DFT results

Mo(CH<sub>2</sub>CHCHCH<sub>2</sub>)<sub>2</sub>(CH<sub>2</sub>CHCHCH)_ads on molybdenum (110)
functional: RPBE//rev-vdW-DF2
remark: the same calculation in rev-vdW-DF2 missed its lab check
energy of formation from Mo(s), CH<sub>4</sub>(g) and H<sub>2</sub>(g): 12.36 eV

fully strained (unrelaxed in-plane) epitaxial Ti layer on Zr(0001)
functional: rev-vdW-DF2
remark: the same calculation in r2SCAN+rVV10 missed its lab check on wetting; a layer relaxed to another structure in this method
energy cost per atom of growing monolayer 3 from strain-free bulk metal: 0.18 eV

amorphous In-Ga-O with In:Ga = 1:1, O atom (bonded to 2 In and 1 Ga; 2.65 Å from the defect) at interstitial H (charge -1; as H on metal; nearest metals Ga at 1.8 Å, In at 2.0 Å, In at 2.7 Å, In at 3.1 Å and In at 3.4 Å)
functional: LAK on r2SCAN geometries
remark: such values missed their lab check; a learned potential made the glass; usually not the lowest form at this charge; includes a lasting rearrangement of the glass
C_Q(¹⁷O): -2.82 MHz

the reaction Mo((CH3)3CN)2(N(CH3)2)(NH)* → Mo((CH3)3CN)2(N(CH3)2)* + NH* on Mo/N-terminated β-Mo2N(001)
functional: rev-vdW-DF2
d<sub>TS</sub>(Mo-N), breaking bond: 2.84 Å
transition-state imaginary-mode wavenumber with immobile slab atoms, sign dropped: 221 cm⁻¹
q<sub>ads</sub>(TS), net Bader charge: -1.68 e
ΔE<sub>ZPE</sub>‡ for the forward reaction: 0.01 eV

amorphous In-Ga-Zn oxide (In:Ga:Zn = 3:1:2), O atom (bonded to 2 In and 2 Zn at 1.93 to 2.29 Å), defect-free, quenched sample 3
functional: LAK on r2SCAN geometries
remark: such values missed their lab check; a learned potential made the glass
C_Q(¹⁷O): -1.80 MHz

aqueous cleavage of the Si-O bond of Si(OH)2(O⁻)-OSiH3 (a cluster model of SiO2 in an alkali) by HF with H3O⁺, 3 further explicit waters, etchant at 1 mol/L, its parts already together, associative path
functional: ωB97M-V/C-PCM//B3LYP-D4
remark: this method missed its lab check; the change with temperature is unreliable
log10 of the Eyring rate constant per bond (s⁻¹) at 80 °C and 1 M preassociated etchant: 7.2

orthorhombic NiW<sub>3</sub>B<sub>3</sub> (space group No. 63), r2SCAN structure, axes a < b < c
functional: DFT-r2SCAN
ρλ along the a axis at constant λ: 16.0 ×10⁻¹⁶ Ω m²
ρλ along the b axis at constant λ: 13.0 ×10⁻¹⁶ Ω m²
resistivity–mean free path product for transport along c, constant-λ approximation: 15.1 ×10⁻¹⁶ Ω m²
resistivity × mean free path (constant MFP, based on direction-averaged conductivity): 14.6 ×10⁻¹⁶ Ω m²

bare Cu(111), reaction C3H7Cl2Si* → C3H7* + Cl2Si* at a full inhibitor layer of trichloro(propyl)silane (bound by Si(nPr)Cl3 → SiC3H7Cl2* + Cl*; 2.0 per nm²), 1.48 nm² cell
functional: optB88-vdW//r2SCAN+rVV10
remark: r2SCAN+rVV10 missed its lab check on layers' densities and losses; an unconfirmed saddle
activation energy barrier: 1.53 eV